At the GLLB-SC level, cubic NbSe4Tl3 in I-43m (in the Tl3VSe4 lattice) shows a computed VBM–CBM gap of 3.1 eV.

At the PBE0 level, a nanosheet of PbO (lead(II) oxide) (+0.75% equibiaxial in-plane strain) shows a computed minimum direct band gap of 4.043 eV.

At the GGA-PBE level, trigonal S3SeTi2 in P3m1 shows a DOS near EF (about ±0.2 eV) of 0.198 states/eV per atom.

According to GFN1-xTB (tight binding), Al3BAs4 in R3m has a V/N of 20 A^3/atom.

At the LDA level, cubic HfOS (hafnium oxysulfide) in P213 shows a harmonic mean of the directional hole effective masses of 0.592 mₑ.

At the TPSS level, CoS in P63/mmc (at 7.5 GPa) shows a DOS near EF (about ±0.2 eV) of 0.688 states/eV per atom and an average electron speed at the Fermi level of 3.361 10⁵ m/s.

According to GGA-PBEsol, calcite-type chromium borate (NM calculation) has an E − E(FM start) of 1376 meV per Cr atom.

According to LAK, Li2BiNbO6 in Amm2 (+3% uniaxial strain along [010]) has a computed minimum direct band gap of 0.907 eV.

According to GGA-PBEsol, tetragonal NiRh5Ti4 in P4/mmm has a computed VBM–CBM gap of 0.0 eV.

At the GGA-PBE level, orthorhombic GeNi2Sm in Pnma shows an a-axis length of 7.267 angstrom, a lattice constant b of 6.462 angstrom and a c of 5.622 angstrom.

According to LDA, trigonal Cd2IP in P3m1 (-2.4% biaxial strain parallel to (0001), zero out-of-plane strain) has a computed VBM–CBM gap of 0.0 eV.

According to rev-vdW-DF2, hexagonal MoTe4W in P-6m2 (+4.5% (0001) biaxial strain) has an average of the two in-plane principal stresses (tension taken as positive) of 5.888 GPa.

According to PBE+rVV10L, monoclinic Ge3Sn2Te5 in Cm has a computed minimum direct band gap of 0.506 eV.

At the GGA-PBEsol level, cubic gallium antimonide (+2% biaxial strain parallel to (001), zero out-of-plane strain) shows a lowest zone-centre optic mode frequency (negative when imaginary) of 209.1 cm⁻¹.

At the LDA (VWN) level, trigonal SSe3Te2Zn6 in P3m1 (at p = 4.5 GPa) shows a computed minimum direct band gap of 0.277 eV.

According to GGA-PBEsol, orthorhombic CoNi2Sn6 in Immm has a ρ of 8.408 g/cm³, an avg. NN distance rNN of 2.660 angstrom, an a-axis length of 4.362 angstrom, a lattice constant b of 6.162 angstrom, a c of 13.06 angstrom and a mean Sn-site bond distance (CN = 4) of 2.668 angstrom.